{"formula": "isolated slab with 16 metal-atom layers built from bulk ferroelectric Pca21 ZrO2 in the (011) orientation", "case": "polar axis c, bare, faces named by its polarization as cut", "xc": "r2SCAN+rVV10", "remark": "not checked against measurements; the film left that phase as it relaxed, and what it became depends on the search", "layer-averaged cation Bader charge (cation layer 7, numbered from the positive face of the polarisation) [e]": 2.67, "layer-averaged cation Bader charge (cation layer 8, numbered from the positive face of the polarisation) [e]": 2.67, "layer-averaged cation Bader charge (cation layer 9, numbered from the positive face of the polarisation) [e]": 2.68, "layer-averaged cation Bader charge (cation layer 10, numbered from the positive face of the polarisation) [e]": 2.67, "layer-averaged cation Bader charge (cation layer 11, numbered from the positive face of the polarisation) [e]": 2.67, "layer-averaged cation Bader charge (cation layer 12, numbered from the positive face of the polarisation) [e]": 2.67}
{"formula": "isolated slab with 8 metal-atom layers built from bulk ferroelectric Pca21 Hf0.5Zr0.5O2 in the (100) orientation", "case": "polar axis c, Hf and Zr in alternate planes, bare", "xc": "r2SCAN+rVV10", "remark": "not checked against measurements", "layer-averaged cation Bader charge (cation layer 7, numbered from the positive face of the polarisation) [e]": 2.66, "layer-averaged cation Bader charge (cation layer 8, numbered from the positive face of the polarisation) [e]": 2.59}
{"formula": "a free-standing (110) film of 8 cation layers cut from cubic (Fm-3m) HfO2", "case": "with 3 H2O taken up on each face per 36 Å² cell", "xc": "r2SCAN+rVV10", "remark": "not checked against measurements; the film left that phase as it relaxed, and what it became depends on the search; some molecules are loosely bound and turn easily; sensitive to the arrangement of H", "layer-averaged cation Bader charge (cation layer 7, numbered from the side with the higher vacuum level) [e]": 2.66, "layer-averaged cation Bader charge (cation layer 8, numbered from the side with the higher vacuum level) [e]": 2.68}
{"formula": "a free-standing (110) film of 16 cation layers cut from rock salt (Fm-3m) MgO", "case": "bare", "xc": "r2SCAN+rVV10", "remark": "not checked against measurements", "average net cation charge from Bader analysis in cation layer 7 from the surface, mean of both surfaces [e]": 1.67, "average net cation charge from Bader analysis in cation layer 8 from the surface, mean of both surfaces [e]": 1.67}
{"formula": "a free-standing (001) film of 16 cation layers cut from rutile (P42/mnm) GeO2", "case": "bare", "xc": "r2SCAN+rVV10", "remark": "not checked against measurements", "average net cation charge from Bader analysis in cation layer 7 from the surface, mean of both surfaces [e]": 2.59, "average net cation charge from Bader analysis in cation layer 8 from the surface, mean of both surfaces [e]": 2.59}